First-principles data

Crystal & Case & Theory & Remark & Result \\
\hline
In-Ga-Zn oxide (amorphous, 4:2:3 metal atomic ratio) & In atom (bonded to 4 O and 1 H; to 5 O without the defect; 2.06 Å from the defect) at an O vacancy holding one H (charge +1; as H on metal; the missing O was bonded to 2 In and 1 Zn; nearest metals In at 2.0 Å, Zn at 2.1 Å, In at 2.1 Å, Ga at 3.5 Å and In at 3.5 Å) & r²SCAN & not checked against measurements; a learned potential made the glass; without the cell's charged background, about 0.2 eV higher per unit of positive charge; with the core hole its sign may differ & initial-state indium 1s core-electron binding energy minus its mean value in the film without defects 0.53 eV; initial-state ΔBE(In 1s) vs. the same atom without the defect 0.72 eV \\
ThCr2Si2-type Rh2SrAs2 & r2SCAN structure & r²SCAN & - & Fermi velocity averaged over the Fermi surface 5.24 ×10⁵ m/s \\
amorphous oxide of In and Ga in the atomic ratio 1:1 & In atom (bonded to 5 O; 2.97 Å from the defect) at interstitial H (charge -1; as a hydroxyl; nearest metals In at 2.7 Å, In at 2.7 Å, Ga at 2.9 Å, In at 3.0 Å and In at 3.0 Å) & r²SCAN & not checked against measurements; a learned potential made the glass; metals trap two of the electrons, and in HSE06 such forms are almost never as stable as charge +1; without the cell's charged background, about 0.2 eV higher per unit of positive charge; with the core hole its sign may differ & initial-state indium 1s core-electron binding energy minus its mean value in the film without defects -0.28 eV; initial-state ΔBE(In 1s) vs. the same atom without the defect 0.02 eV \\
TMSCl adsorbed on the clean Cu(100) surface & coverage 0.99 per nm², intact & rev-vdW-DF2 & - & shortest bond from adsorbate Cl to surface Cu 2.65 Å \\
N at a subsurface interstitial site of Ir(111) & the most weakly bound atom of an adsorbed layer of 10.3 N atoms/nm² (6 per cell), with the others left on the surface, most stable site 2.15 to 4.3 Å deep & RPBE on rescaled rev-vdW-DF2 geometries & the same calculation in rev-vdW-DF2 missed its lab check on pure metals; reference state: metastable, as a structure with two adatoms bonded lies lower & E − E(N on surface) 1.63 eV \\
gas-phase reaction SnH3(OiPr) → SnH2(OiPr) + H & - & PBE0-D3(BJ) & - & BDE at 298 K 295.5 kJ/mol; entropy of reaction, ΔS_rxn (T = 298 K, P = 1 bar) 117 J/(mol K) \\
amorphous-phase InGaZnO4 & In atom (neighbours O at 2.09, 2.14, 2.17, 2.32 and 2.41 Å; H at 1.90 Å; nearest metal Zn at 3.05 Å; 1.9 Å from the defect) at interstitial H (charge -1; as H on metal; nearest metals In at 1.9 Å, Zn at 2.1 Å, Ga at 2.1 Å, Zn at 2.3 Å and In at 3.1 Å) & LAK ΔSCF on r²SCAN geometries & not checked against measurements; a learned potential made the glass; usually not the lowest form at this charge; without the cell's charged background, about 0.2 eV higher per unit of positive charge & In 3d binding energy relative to the average for indium in the defect-free film -0.04 eV \\
bare α-Al2O3(0001) & ordered monolayer of the thiol C6H6S (R-SH → RS* + H*, R = phenyl, H* on a surface anion), 5.11 molecules per nm², 2 per cell & r²SCAN+rVV10 on rev-vdW-DF2 geometries & not checked against measurements & per-molecule reaction energy ΔEr (from the uncoated surface and gaseous reactant, ΔEr < 0 favorable) -1.61 eV \\